Crystal & Case & Functional & Remark & Result \\
\hline
polar o-Hf0.5Zr0.5O2 co-doped on the cation sublattice with Gd (3.12%) and Ta (3.12%) & zero external stress, one special quasi-random Hf15Zr15GdTaO64 cell, domain-wall-free switching with interchange of the spacer and polar layers & HSE06 on r2SCAN+rVV10 geometries & another path to the same state is lower; 4f levels left out & calculated band gap (at the transition state) 5.77 eV \\
non-crystalline TiO2 with 4.1 surface OH groups per square nanometer & reaction [C4H9S]* + MoO2Cl2 → Cl* + [C4H9S]MoO2Cl at a full inhibitor layer of butanethiol (bound by BuSH + OH* → C4H9S* + H2O; 2.7 per nm²), 10 Pa gas pressure, 1.46 nm² cell & transition-state theory on r2SCAN+rVV10 & not checked against measurements; in the adsorbed product the ligand only bridges to the surface; no saddle was found; one patch of a glass that a learned potential made; the products lie above the transition state; with estimated vibrations & log10 of the net rate per site in s⁻¹, ignoring competing reactions (250 °C) 4.1; log10 of the net rate per site in s⁻¹, ignoring competing reactions (400 °C) 4.1; log10 of the net rate per site in s⁻¹, ignoring competing reactions (550 °C) 4.1 \\
surface reaction CNH2_ads → CNH_ads + H_ads on single-crystal Ru(10-15) & - & rev-vdW-DF2 & not checked against measurements & reaction energy (each species adsorbed separately) -0.69 eV \\
gaseous Si(NCO)⁻ & anion of: (isocyanato)silicon & ωB97M-V//ωB97X-D3(BJ) & - & ground-state spin multiplicity 3 \\